At the PBEsol level, In3Ga2AlN6 [Cm] shows a volume of 13 Å³ per atom. At the PBE level, a sheet of MoReS4 (-0.5% uniaxial strain in its plane, at right angles to a shortest lattice vector) shows a transverse strain in the plane of 0.076 %. At the PBEsol level, wurtzite magnesium selenide [No. 186] shows a density of 3.280 g/cm³, a mean distance to the nearest neighbour of 2.569 Å, a lattice constant a of 4.219 Å, a lattice constant c of 6.782 Å and a shortest distance from Mg to another atom of 2.569 Å. In the lab, it shows a = 4.145, c = 6.723 Å (hexagonal). In the lab, MgSe (rock salt, Fm-3m) shows a density of 4.21 g/cm³. According to PBE, SiGe [Ama2] (+4.5% shear strain between [001] and [010]) has a mean distance to the nearest neighbour of 2.399 Å, a shortest distance from Si to its first shell of neighbours of 2.359 Å and a longest distance from Si to its first shell of neighbours of 2.483 Å. According to PBEsol, SnAl2CaO6 [No. 155] (at 15 GPa) has an electron effective mass of 0.33 electron masses. According to RPBE, a sheet of CuSnO2 (+2.4% biaxial strain in its plane) has a density of states within about 0.2 eV of the Fermi level of 0.385 states/eV per atom and an energy relative to the unstrained cell of 12.62 meV/atom. According to HSE06, hexagonal gadolinium oxide [No. 164] (+2% biaxial strain in the (0001) plane) has a magnetic moment of 2.8 μB per atom. At the HSE06@PBE level, niobium pentoxide [No. 59] (+2% uniaxial strain along [001], other dimensions held) shows a computed band gap of 4.3 eV. When Nb2O5 (phase not stated) is measured, the band gap is 3.4 eV (n-type). According to PBEsol, AlBi2ScO6 [No. 146] has an elastic Debye temperature of 384.5 K. According to PBE, a sheet of Ge2SSe (+2.4% biaxial strain in its plane) (remark: doubtful) has an electron effective mass of 0.23 electron masses. At the WC level, hexagonal tantalum diboride shows a lowest optical phonon at the zone centre (negative if imaginary) of 409.2 cm⁻¹. According to PBE, Zr7C3N4 [No. 12] (-0.8% biaxial strain in the (001) plane) has a computed band gap of 0.0 eV.